First-principles data

compound & symmetry & theory & volume [Å³ per atom] \\
\hline
LiPa9O20 & P-1 & r²SCAN & 13.4 \\
Rb2NaNpF6 & P-1 & r²SCAN & 18.5 \\
C$_{7}$H$_{6}$ClN$_{3}$ & P2$_{1}$/c & r2SCAN+rVV10 & 10.2 \\
EuRhF$_{6}$ & P$\bar{1}$ & r²SCAN & 14.8 \\